r2SCAN+rVV10 gives the band of the N-C stretch of CH3 bonded to N (mixed with the C-C stretch of CH3 bonded to C; N-C stretch of CH2 bonded to C and N; 5 modes per cell) at the reacting site after the step Hf(NEtMe)4 → Hf(NEtMe)3* + NEtMe* on siloxane-terminated α-quartz SiO2(0001) (cell area 1.4 nm²) (remark: such values missed their lab check in r2SCAN+rVV10; the product may have lower forms) an intensity-weighted harmonic frequency ΣI_iω_i/ΣI_i of 995 cm^-1.
PBEsol on HSE06 geometries predicts that a Si vacancy adjacent to vanadium replacing Si in 4H-SiC (space group P6_3mc) (4H polytype, charge -1, spin 1, on the hexagonal site of Si and the quasi-cubic site of Si, about Cs symmetry, nucleus: V with 4 C at 1.77 to 2.01 Å, part of the defect, 3.1 Å from the atom with the most spin) (remark: transition-metal guests' couplings missed their lab check; the orbital term is left out, and may be large) has an A_iso(⁵¹V) of -0.15 MHz and a dipolar ⁵¹V hyperfine coupling T (A∥ = a_iso + 2T) of 0.76 MHz.
hybrid DFT (HSE06) gives C on O's site next to Lu on Hf's site in monoclinic HfO2 (space group P21/c) (charge +2, spin 1/2, on the O site with 3 Hf at a mean 2.08 Å, about C1 symmetry, nucleus: Lu with 6 O at 2.13 to 2.28 Å and 1 C at 2.65 Å, part of the defect, 2.65 Å from the atom with the most spin) (remark: the isotropic part lacks core polarization) a ¹⁷⁵Lu hyperfine tensor principal value of least absolute size of -8.66 MHz, a principal ¹⁷⁵Lu hyperfine value (middle in size) of -12.2 MHz and a principal ¹⁷⁵Lu hyperfine value (largest in size) of -13.9 MHz.
r2SCAN with half a core hole gives an O atom (neighbours Ga at 1.88 Å (which has 4 O), Ga at 1.95 Å (5 O), Ga at 1.95 Å (4 O); 3.85 Å from the defect) at an O vacancy (charge 0; the missing O was bonded to 2 Ga and 1 Zn; nearest metals Ga at 1.5 Å, Ga at 1.6 Å, Zn at 2.7 Å, Ga at 3.0 Å and Ga at 3.5 Å) in amorphous multicomponent oxide with In, Ga and Zn cations in a mole ratio of 1:4:1 (broadening = 1 eV, energy calibrated to expt. ZnO peak) (remark: not checked against measurements; a learned potential made the glass) an O K-edge XANES peak cross-section (only peak) of 1.41 Mb.
DD-r2SCAN predicts that a Sc_Al center in α-Al2O3 (ground-state structure at each charge state q) (remark: the supercell may bias an open shell's anisotropy; not checked against measurements) has a ∂E^f/∂ε_biax, (001) plane, tensile ε > 0, q = -1, E_F = VBM of -424 meV/%, a minimum ∂E_form/∂ε over orientations, uniaxial tension along [100] with lateral relaxation, charge state -1, Fermi level at E_v of -154 meV/% and a max. dE_f/dε over orientations (uniaxial stress ∥ [100], tensile ε > 0, q = -1, E_F = E_VBM) of -140 meV/%.
r2SCAN on HSE06 geometries gives V_N–S_N in alpha-GaN (charge +1, spin 1/2, about C1 symmetry, nucleus: Ga with 3 N at 1.93 to 1.95 Å, with the most spin) (remark: the isotropic part lacks core polarization; in a test radical the isotropic part was over 25% off the all-electron value) an isotropic hyperfine parameter a(⁶⁹Ga) of 662 MHz and an anisotropic part (A∥ − a_iso)/2 of the ⁶⁹Ga hyperfine interaction of 35.5 MHz.
rev-vdW-DF2//r2SCAN+rVV10 predicts that the reaction O-H* + O-Ti(OiPr)3* → (O)2Ti(OiPr)2* + iPrOH (later ligand exchange; following O-H* + Ti(OiPr)4 → O-Ti(OiPr)3* + iPrOH; the grafted Ti is bonded to two O and one OH of the surface) on OH-terminated amorphous Ta2O5 (4.7 OH/nm²) (1.27 nm² surface cell) (remark: not checked against measurements; one patch of a glass that a learned potential made) has a desorption energy of the volatile product of 1.67 eV.
r2SCAN+rVV10 predicts that the reaction Si-Si + H2 → Si-H + H-Si of one molecule with one Si-Si bond in SiOₓ glass (x = 1.75, simulated as Si40O70) (final (product) state at a representative Si–Si bond (2.35 Å), attacked Si environment 3 O + 1 Si, leaving Si environment 3 O + 1 Si at 105°, 112° and 116° to the bond) (remark: the glass is a bond-switching model) has a net Bader charge of the silicon atom under attack of 3.12 e, a Bader charge on the leaving Si atom of 3.12 e, a Bader charge on the attacking H atom of the molecule of -0.65 e and a Bader charge q(H) of the transferred atom of -0.67 e.
r2SCAN on HSE06 geometries predicts that Ta_Hf–Al_Hf in HfZrO4 (space group Pc) (polar orthorhombic phase, Hf and Zr in alternate (001) planes, charge +1, spin 1/2, about C1 symmetry, nucleus: Hf with 7 O at 2.05 to 2.27 Å, 3.72 Å from the atom with the most spin) has a net spin within the atom's Voronoi cell of -0.001 electrons.
RPBE//r2SCAN+rVV10 gives the reaction SiH3(NiPr2) → SiH3* + NiPr2* (dissociative adsorption) on bare Ge(100) with asymmetric dimers in a p(2×2) arrangement (1.28 nm² surface cell) (remark: not checked against measurements) an adsorption energy before reaction, E(adsorbed) − E(separated) of 0.23 eV, a reaction energy with the separated reactants as the zero of energy, to the product of 0.40 eV and a ΔE_rxn from the separated reactants to the product, at the most favourable site found of 0.08 eV.
r2SCAN+rVV10 gives the reaction F* + H* → HF(g) (recombinative desorption) at the two atoms of one dimer (Si-F and Si-H) on otherwise chlorine-terminated Si(001)-2×1 surface (2.36 nm² supercell) (remark: this method missed its lab check on barriers; the saddle may be that of another motion) a reaction barrier of 2.85 eV, a transition-state energy relative to the adsorbed products of 0.15 eV and an overall E_a (max. rise from any state to a later state, incl. desorption) of 3.24 eV.
r2SCAN + T-matrix and Boltzmann transport gives a Mo_Al center in AlSb (space group F-43m) (q = +1, 2 unpaired spins, without phonon-carrier scattering) (remark: this method missed its lab check on dopants that give free carriers; the defect's scattering is probably a little low; leaves out scattering by the defect's spin or reorientation) a concentration of defects at which the phonon thermal conductivity at 300 K falls by 10% of 5.5e+18 cm⁻³ and a concentration of defects at which the phonon thermal conductivity at 300 K falls by 50% of 7.7e+19 cm⁻³.